Task: estimate the PBE0 result for the point defect Al_{Zn} (site 1 of 3) in Cd₃S₅TeZn₃ (space group P3m1) (1/9 substitution) (remark: doubtful).
Answer: cell spin magnetic moment 0.000 Bohr magnetons and largest local spin magnetic moment μ_spin 0.000 Bohr magnetons

Q: What does r2SCAN+rVV10 give for Ba substituting for Y in LaYO3 (space group R32) (1 in 6)?
A: The cell spin magnetic moment is 1 Bohr magnetons and the largest local spin magnetic moment μ_spin is 0.153 Bohr magnetons.